Computed values

According to PBEsol, Mn3Ru4Zn (space group R-3m) (on the lattice of Ta3Ru4Zn) has a mean distance to the nearest neighbour of 2.644 Å and a mean distance from the Mn site to its first shell of neighbours of 2.814 Å. According to r²SCAN, Sr3NiN2O (space group P4/mmm) (on the lattice of Ba3NiN2O) has a mean distance to the nearest neighbour of 2.283 Å and a mean distance from the Sr site to its first shell of neighbours of 2.826 Å. At the r²SCAN level, wolframite indium tantalate (space group P2/c) (+2.25% shear strain between [100] and [010]) shows a mean distance to the nearest neighbour of 1.964 Å, a shortest distance from Ta to its first shell of neighbours of 1.892 Å and a longest distance from Ta to its first shell of neighbours of 2.155 Å. At the HSE06 level, Ga8P7Sb (space group I-42m) (+1.6% biaxial strain in the (001) plane, other dimensions held) shows a mean distance to the nearest neighbour of 2.408 Å, a shortest distance from Sb to its first shell of neighbours of 2.586 Å and a longest distance from Sb to its first shell of neighbours of 2.586 Å. According to r²SCAN, MoCr5AlGa (space group Pmm2) (+2.4% biaxial strain in the (001) plane) (remark: doubtful) has a mean distance to the nearest neighbour of 2.340 Å, a shortest distance from Al to its first shell of neighbours of 2.580 Å and a longest distance from Al to its first shell of neighbours of 2.651 Å. At the PBEsol level, Cs4Rb2SbP (space group P-6m2) (on the lattice of Cs4K2SbP) shows a mean distance to the nearest neighbour of 3.582 Å and a mean distance from the Rb site to its 3 nearest neighbours of 3.449 Å. According to r²SCAN, ruthenium (+1.6% biaxial strain in the (0001) plane, other dimensions held) has a mean distance to the nearest neighbour of 2.661 Å, a shortest distance from Ru to its first shell of neighbours of 2.661 Å and a longest distance from Ru to its first shell of neighbours of 2.750 Å. According to HSE06+D3, hexachlorobenzene (C6Cl6) (+1% biaxial strain in the (100) plane, other dimensions held) has a mean distance to the nearest neighbour of 1.547 Å, a shortest distance from C to its first shell of neighbours of 1.397 Å and a longest distance from C to its first shell of neighbours of 1.397 Å. According to PBEsol, LiVRuSi (space group F-43m) (on the lattice of LiTaRuSi) has a mean distance to the nearest neighbour of 2.592 Å and a mean distance from the V site to its 8 nearest neighbours of 2.592 Å. According to r²SCAN, ScTe (space group P63/mmc) (+1.5% biaxial strain in the (10-10) plane, other dimensions held) has a mean distance to the nearest neighbour of 2.944 Å, a shortest distance from Te to its first shell of neighbours of 2.925 Å and a longest distance from Te to its first shell of neighbours of 3.015 Å. According to r²SCAN, Lu3PdNi2 (space group P4/mmm) (on the lattice of Sc3PdNi2) has a mean distance to the nearest neighbour of 2.749 Å and a mean distance from the Lu site to its first shell of neighbours of 2.919 Å. At the HSE06 level, SrZrSbPO8 (space group Cm) (on the lattice of SrZrSbAsO8) shows a mean distance to the nearest neighbour of 1.789 Å and a mean distance from the P site to its 4 nearest neighbours of 1.547 Å.